DFT results

P diffusion in fcc Ir along the Σ3 (111) symmetric tilt grain boundary with tilt axis [1-10]
functional: RPBE
remark: the same calculation in r2SCAN missed its lab check
energy of substitutional P relative to the lowest-energy P configuration there: 0.00 eV
ΔE(P_Ir–V_Ir) vs. the lowest-energy P configuration there: 0.34 eV

P diffusion along the coincidence-site-lattice interface between Rh(111) and O-terminated α-quartz SiO2(0001), lattices matched 13:4 by surface cells, in-plane rotation 13.9°, SiO2 lattice strained to fit by -1.5% and -1.5%
functional: DFT-PBEsol
remark: the same calculation in r2SCAN missed its lab check; an idealized interface
energy of substitutional P relative to the lowest-energy P configuration there: 0.08 eV
ΔE(P_Rh–V_Rh) vs. the lowest-energy P configuration there: 0.27 eV